compound; symmetry; case; method; remark; result
alpha-Al₂O₃; -; interstitial H (Hᵢ), charge 0, spin 1/2, about S6 symmetry, nucleus: Al with 6 O at 1.85 to 1.97 Å, 3.66 Å from the atom with the most spin, mean of 6 alike; r2SCAN on HSE06 geometries; "this charge is never the stable one; the isotropic part lacks core polarization"; "isotropic ²⁷Al hyperfine coupling a 5.31 MHz; axial ²⁷Al hyperfine coupling b (A∥ = a + 2b) 0.68 MHz"
β-Ga2O3; C2/m; F on O's site next to a vacancy of Ga, charge 0, spin 1, on the Ga site with 4 O at a mean 1.84 Å and the O site with 3 Ga at a mean 1.91 Å, about C1 symmetry, nucleus: O with 3 Ga at 1.86 to 2.01 Å, 4.91 Å from the atom with the most spin; DD-PBE0 on HSE06 geometries; -; "isotropic ¹⁷O hyperfine coupling a -28.2 MHz; axial ¹⁷O hyperfine coupling b (A∥ = a + 2b) -40.5 MHz; net spin on the atom (in its Voronoi cell) 0.498 electrons"
initially bare Ni(100), after adsorbing 16.7 H per nm²; -; 0.96 nm² cell; r2SCAN+rVV10; from a provisional projection; "mean H-Ni ICOHP (added H bonded to 4 Ni) -1.24 eV; mean H-Ni bond order ICOBI (added H bonded to 4 Ni) 0.16"
IrSi; #62; interstitial C (Cᵢ), lowest-energy site, C coordinated by 3 Ir and 2 Si; r²SCAN; -; "vibrational energy ħω of C in the fixed host (lowest of three modes) 47 meV; vibrational energy ħω of C in the fixed host (middle of three modes) 68 meV; vibrational energy ħω of C in the fixed host (highest of three modes) 103 meV"
diamond cubic Si; Fd-3m; Ir on Si's site, neutral, 1 unpaired electron; HSE; rough, as its electronic state depends on the k-points; "on-site force constant of Ir (softest direction) 17.3 eV/Å²; on-site force constant of Ir (intermediate direction) 17.3 eV/Å²; on-site force constant of Ir (stiffest direction) 19.8 eV/Å²"
Mo(CH₂CHCCH₂)* → Mo* + CH₂CHCCH₂* on the Mo(110) surface; -; -; harmonic transition-state theory on rev-vdW-DF2; "this method missed its lab check on barriers; a bond is so stretched that an adsorbate may be little more than its pieces"; "log10 of the forward rate constant in s⁻¹ (200 °C) 9.5; log10 of the forward rate constant in s⁻¹ (300 °C) 10.0; log10 of the forward rate constant in s⁻¹ (400 °C) 10.3"
4H-SiC; -; carbon divacancy (VC–VC), 4H polytype, charge +1, spin 1/2, on the hexagonal site of C and the quasi-cubic site of C, about Cs symmetry, nucleus: C with 4 Si at 1.86 to 1.90 Å, 1.86 Å from the atom with the most spin, mean of 2 alike; r2SCAN on HSE06 geometries; in a test radical the isotropic part was over 25% off the all-electron value; "isotropic ¹³C hyperfine coupling a 31.0 MHz; axial ¹³C hyperfine coupling b (A∥ = a + 2b) 5.69 MHz"
interstitial fluorine at the commensurate Ti(0001)/Al₃Sc(111) interface; -; 0.87 nm² of interface per solute atom, supercell with 1:4 surface cells, rotation angle 0°, in-plane strains in Ti of -1.6% and -1.6%; r²SCAN; "this method missed its lab check; an idealized interface, with no sites tried inside the Ti; the conductor would break within itself first"; "Rice-Wang change in the work of separation per solute atom (negative if embrittling) (solute on the Al3Sc fracture surface) -1.09 eV; change in the work of separation per area (solute on the Al3Sc fracture surface) -0.20 J/m²"
rhombohedral Sb2Te3; R-3m; C on Te's site, on the 6c site with 3 Sb neighbours at a mean 3.00 Å, with the pure elements as reservoirs; rev-vdW-DF2 with HSE06 band edges; "an unsure finite-size correction; not checked against measurements"; "formation energy with Fermi level in mid gap 3.47 eV; most stable charge with Fermi level in mid gap -2 e"
zero-bias junction of FE ZrO₂(001) (Pca2_1) with C-terminated TaC(111) on both sides; -; d = 8 cation planes, B1-phase TaC strained to be commensurate with the film, one domain, abrupt junctions, P referred to the cubic fluorite parent phase; r2SCAN+rVV10; not checked against measurements; mean out-of-plane polar cation-anion offset in the bulk 0.29 Å
(Zn, Mo)-codoped w-GaN with Zn on 12.5% and Mo on 4.17% of cation sites; -; cell relaxed to zero stress, single Ga₄₀Zn₆Mo₂N₄₈ SQS, lowest-energy polarization inversion path found with no imposed uniformity, 48 f.u.; HSE06 on r2SCAN+rVV10 geometries; -; theoretical band gap (at the transition state) 1.42 eV
the reaction CH3CCH2* → CH2CCH2* + H* on Si-terminated NiSi2(111); -; -; optB88-vdW//rev-vdW-DF2; not checked against measurements; reaction energy (each species adsorbed separately) 0.07 eV
single Nb atom on free-standing monolayer 1H-MoS₂ with a V_MoS3 vacancy complex (one Mo and three neighbouring S, cut from the upper face); -; -; rev-vdW-DF2 on r2SCAN+rVV10 geometries; "not checked against measurements; a trap on the path costs more to leave; from below, a trap on the path costs more to leave; leaving the opening costs more"; "barrier to pass through the sheet from where it lands (from above) 1.40 eV; barrier to pass through the sheet from where it lands (from below) 0.08 eV"
the reaction Rh(MeCp)(chd)* + O* → Rh(chd)* + cyclo[C(CH3)(O)CHCHCHCH]* on Rh(111); -; chd: 1,3-cyclohexadiene; rev-vdW-DF2; this method puts whole depositions too far uphill; reaction energy (each species adsorbed separately) -1.17 eV
process WCl₂Br₂(g) + e⁻ → WCl₂Br(g) + Br⁺(g) + 2e⁻; -; -; ωB97M-V//ωB97X-D3(BJ); not checked against measurements; thermochemical threshold energy at 0 K 14.83 eV
rutile TiO2 with 2 Al for Ti and 1 O vacancy in 16 formula units; -; lowest arrangement found, (101) film strained 50% of the way to the lattice of RuO2, space group P1, the ideal rutile cell's axes; LDA; "the same calculation in PBEsol on the r2SCAN+rVV10 structure missed its lab check; the rutile cell can't hold a distortion that may lower it; for one orientation of the dopants"; "optical permittivity along a 6.34; optical permittivity along b 6.26; optical permittivity along c 7.71"
wurtzite AlN containing 16.7 at.% scandium relative to total cations; -; -2% biaxially strained (0001) film, disorder represented by a single Al₄₀Sc₈N₄₈ SQS, concerted polarization flip through the flat-layered hexagonal structure; r2SCAN+rVV10; "this method missed its lab check; real films switch at far lower fields"; "intrinsic coercive field from the path's steepest slope (forward) 39.2 MV/cm; intrinsic coercive field from the path's steepest slope (backward) 39.4 MV/cm"
pristine W(110); -; "surface W atom (bonded to 10 W, and to F of the adsorbate; level with the adsorbate-free surface's top heavy atom; one of 4 alike) beside reacted XeF2 (split into Xe (on W) and 2 × F (on W)), θ = 0.88 nm⁻²"; r2SCAN ΔSCF on r2SCAN+rVV10 geometries; "its lab check passed, but had no case like this; other products may be lower"; "core-level W 4f7/2 binding energy (from the Fermi level, calibrated to one measured line) 31.40 eV; core-level W 4f7/2 binding-energy shift (relative to the substrate's own line) 0.01 eV; initial-state part of the W 4f7/2 shift (relative to the substrate's own line) 0.24 eV; final-state (screening) part of the W 4f7/2 shift (relative to the substrate's own line) -0.23 eV"
polar orthorhombic (space group No. 29) ZrO₂ co-substituted with Al (12.5% of cation sites) and Ti (6.25% of cation sites) plus compensating O-site vacancies (3.12% of O sites); -; stress-free, one Zr₂₆Al₄Ti₂O₆₂ SQS, monodomain, 1 = long axis, 3 = polarization direction with fluorite as the nonpolar reference; r2SCAN+rVV10; not checked against measurements; "piezoelectric constant e33 -1.85 C/m²; piezoelectric constant e31 -1.45 C/m²; piezoelectric constant e32 -1.38 C/m²; piezoelectric constant e15 -0.25 C/m²; piezoelectric constant e24 0.37 C/m²"
Si(001) with an overlayer of Si₄O₅N₂; -; "interstitial H (charge +1; 1.7 Å into the amorphous Si4O5N2 from the interface; nearest its centre are H at 0.0 Å, N at 1.0 Å and O at 2.0 Å) in a stack"; PBEsol on HSE06 geometries; "atoms' shifts narrowly missed their lab check; one small model of the interface"; "initial-state N 1s binding-energy shift caused by the defect (one atom 2.8 Å from the defect's centre) 0.69 eV; initial-state Si 2p binding-energy shift caused by the defect (one atom 2.8 Å from the defect's centre) 0.56 eV; initial-state Si 2p binding-energy shift caused by the defect (one atom 2.9 Å from the defect's centre) 0.55 eV; initial-state O 1s binding-energy shift caused by the defect (one atom 2.9 Å from the defect's centre) 0.73 eV; initial-state O 1s binding-energy shift caused by the defect (one atom 3.0 Å from the defect's centre) 0.74 eV; initial-state Si 2p binding-energy shift caused by the defect (one atom 3.2 Å from the defect's centre) 0.68 eV"
GaN(10-10) with Ga-NH₂ and N-H surface groups, one on each top Ga and N atom; -; reaction N-H* + HfCl4 → N-HfCl3* + HCl (first ligand exchange), in-plane supercell area 0.99 nm²; RPBE//r2SCAN+rVV10; not checked against measurements; "adsorption energy before reaction (negative if bound) -0.67 eV; reaction energy (from the separated reactants to the separated products) 0.88 eV; reaction energy (from the separated reactants to the separated products, at the best site found) 0.50 eV; reaction energy (from the separated reactants to the adsorbed products, before desorption) -0.04 eV; desorption energy of the gaseous product 0.91 eV"
C₂H₅* → C₂H₄* + H* on Al-terminated θ-CuAl₂(001) with 10.9 N/nm² preadsorbed; -; slab cell with a surface area of 1.46 nm²; harmonic transition-state theory on RPBE//rev-vdW-DF2; "the surface itself rearranges; may include a further rebuilding of the surface"; "log10 of the forward rate constant in s⁻¹ (200 °C) -3.9; log10 of the forward rate constant in s⁻¹ (300 °C) -1.0; log10 of the forward rate constant in s⁻¹ (400 °C) 1.0; log10 of the backward rate constant in s⁻¹ (300 °C, per site at unit coverages) 11.0"
amorphous InGaZnO4; -; "Ga atom (bonded to 4 O; 3.90 Å from the defect) at an O vacancy (charge +2; the missing O was bonded to 1 In and 2 Zn; nearest metals In at 2.2 Å, Zn at 2.4 Å, Zn at 2.5 Å, Ga at 2.7 Å and Ga at 2.8 Å)"; LAK on r2SCAN geometries; "such values missed their lab check; a learned potential made the glass; the sign means little, as η is near 1"; quadrupole coupling C_Q of ⁷¹Ga 10.3 MHz
adsorbed SiH₂I₂ on bare Ir(111); -; coverage 0.98 per nm², reacted: split into SiH (on Ir), H (on Ir) and 2 × I (on Ir), 1 Si-H and 2 I-Si bonds opened; vdW-DF2; "the same calculation in r2SCAN+rVV10 missed its lab check; other products may be lower"; reactive adsorption energy from the gas (negative if exothermic) -2.99 eV